Simulation summary

According to DFT (r2SCAN), Cs2ThF6 [P-62m] has a bulk modulus B_0 of 45 GPa.

According to optB88-vdW, Li4TiS4 [I-42m] has a directionally averaged hole effective mass (harmonic mean) of 1.796 m_0.

Experimentally, TiO2 (anatase, I41/amd) has a hole mass of 0.8 m_e. According to DFT-PBE, TiO2-II [Pbcn] has a directionally averaged hole effective mass (harmonic mean) of 1.512 m_0.

According to BLYP, BaHfSi3O9 [P-6c2] (-0.8% (0001) biaxial strain) has a directionally averaged hole effective mass (harmonic mean) of 2.916 m_0.